crystal  system  method  remark  transition level above valence band of amorphous HfO2 (-1/-2) [eV]
O-vacancy complex with 2 N in place of 2 neighboring O, near the interface between amorphous HfO2 and the amorphous SiO2 beneath it  in the amorphous HfO2, 1.2 Å away from interface 1  TASK  one site in one model; the same calculation in HSE06 missed its lab check  3.80